Calculations on the complex formed by a F substitutional on O and a Nb substitutional on Zr in monoclinic zirconium oxide (charge 0, spin 1, on the O site with 3 Zr at a mean 2.09 Å, about C1 symmetry, nucleus: F with 2 Zr at 2.15 to 2.26 Å and 1 Nb at 2.22 Å, part of the defect, 2.22 Å from the atom with the most spin) with PBEsol on HSE06 geometries (remark: in a test radical the isotropic part was over 25% off the all-electron value) yield an isotropic ¹⁹F hyperfine coupling a of -5.19 MHz and an axial ¹⁹F hyperfine coupling b (A∥ = a + 2b) of 10.6 MHz.